First-principles data

## orthorhombic ZrPbSe<sub>3</sub> (space group Pnma, #62), temperature: 300
Boltzmann equation in PET-MAD, on a structure that the potential relaxed and DFT didn't results
direction-averaged lattice thermal conductivity at 300 K from the phonon BTE with a machine-learning interatomic potential: 0.82 W/(m K)
lattice thermal conductivity along the most conductive direction at 300 K from the Boltzmann transport equation with a machine-learned potential: 1.72 W/(m K)
isotropic average of κ<sub>l</sub> at 300 K in the absence of isotopic disorder (MLFF-based Boltzmann transport calculation): 0.82 W/(m K)
average phonon broadening relative to mode frequency at 300 K from the BTE with a machine-learning force field: 4.72 %
ratio of coherences' conductivity κ<sub>C</sub> to total lattice thermal conductivity at 300 K (Boltzmann equation, machine-learned force field): 14.95 %
4ph share of the total scattering rate of heat-carrying phonons at 300 K (phonon BTE with an ML potential): 15.4 %

## inverse spinel SnMg<sub>2</sub>O<sub>4</sub> (space group Imma, #74)
r2SCAN meta-GGA results
ΔE<sub>f</sub>: -2.50 eV/atom

## HfMoTe2SeS (space group P-3m1), temperature: 300, doping: 20
a constant relaxation time in r2SCAN with spin-orbit coupling results
Seebeck coefficient at 300 K and an electron concentration of 10²⁰ cm⁻³ in the constant relaxation time approximation: -107 μV/K
Seebeck coefficient at 300 K and a hole concentration of 10²⁰ cm⁻³ in the constant relaxation time approximation: -47 μV/K

## TiNi4H (space group P4/m)
r2SCAN meta-GGA results
net magnetic moment μ: 0.00 μ_B/atom

## hexagonal Be<sub>3</sub>N<sub>2</sub> (space group P6<sub>3</sub>/mmc, #194), carriers: electrons
PBEsol, with HSE06's band energies results
acoustic-phonon resistivity share ρ<sub>ac</sub>/ρ for electrons (nearest 5%): 5 %
electron density-of-states effective mass (HSE06): 0.74 m0

## rhombohedral Zn<sub>2</sub>AgLuTe<sub>4</sub>(11-20) surface (space group R3m, #160)
r2SCAN+rVV10 results
surface formation energy: 0.52 J m⁻²

## orthorhombic ErSCl (space group Pmmn, #59)
r2SCAN+rVV10 results
density: 5.05 g/cc
E<sub>compound</sub> − E<sub>competing</sub> phases: -3 meV/atom

## orthorhombic Au<sub>2</sub>AgK<sub>2</sub> (space group Immm, #71)
DFT (PBEsol) results
shear modulus G: 17 GPa
elastic modulus: 44 GPa